| Formula | Case | Functional | Remark | Result |
|---|---|---|---|---|
| Pt in place of one Ti atom 1.0 Å below the Si-terminated C54-TiSi2(111) surface | axes a < b < c | rev-vdW-DF2 | this method missed its lab check on pure metals; the clean surface is partly reconstructed | formation energy of substitutional Pt on the Ti site (referenced to the elemental solids) 0.26 eV; energy of the impurity at this site relative to the same kind of site 4.7 Å deep (negative means more stable here) -1.17 eV |
| Ru substituting for one Si atom at a depth of 4.5 Å in Mo/Si-terminated tetragonal MoSi2(110) | - | rev-vdW-DF2 | this method missed its lab check on pure metals | formation energy of substitutional Ru on the Si site (referenced to the elemental solids) 3.12 eV |